First-principles data

LDA gives AlN:Zn,Hf (16.7 and 16.7 cat%, respectively), layered hexagonal structure with the layers fixed flat (clamped to the wurtzite phase's (0001) plane at 0% biaxial strain, one quasi-random Al32Zn8Hf8N48 cell) (remark: the same calculation in HSE06 missed its lab check) a calculated band gap (counting any defect levels) of 0.82 eV.